compound; symmetry; method; maximum ρλ over the transport axes [×10⁻¹⁶ Ω m²]
Cu₂Ti₃Hf₂; No. 160; r2SCAN; 28.3
AlCo₂Ho₂; No. 71; r2SCAN; 24.5
Ga₅Ag₅Ba₂; No. 38; r2SCAN; 32.7
Al₅Ir₆Sc; No. 71; r2SCAN; 34.3